vdW-DF2 run on half-Heusler ZrPdGe (F4̄3m, No. 216) finished: formation energy = -0.63 eV per atom
r²SCAN+D3(BJ) run on Hf₂ZrS₂Se₄ (P3m1, No. 156) finished: unit cell dimension a = 3.723 angstrom, lattice constant c = 18.27 angstrom, D_calc = 6.273 g/cm3, mean nearest-neighbour (NN) spacing = 2.618 angstrom
SOGGA run on In₃V₂NiSe₆ (P6̄2m, No. 189) (remark: doubtful: the cell and its end members may not have kept one structure) finished: enthalpy of mixing ΔH_mix from the P6̄m2 end members InVSe₂ and InNiSe₂ = 71.31 meV/atom
HSE run on Mg₂GeTe₄ (I4̄2m, No. 121) finished: lowest zone-centre optic mode frequency (negative when imaginary) = 46.62 cm-1